a-InGaZnO (In:Ga:Zn = 10:1:1) with one O atom replaced by F (O site originally coordinated by two Ga at 1.86 and 1.87 Å and one Zn at 1.97 Å) was studied in HISS (remark: a learned potential made the glass; not checked against measurements; one site in one model; includes a lasting rearrangement of the glass), where its energy change on filling the oxygen vacancy from ½F2 (charge +2 before and +1 after, Fermi level at the conduction band edge, negative if favourable) equals -4.73 eV.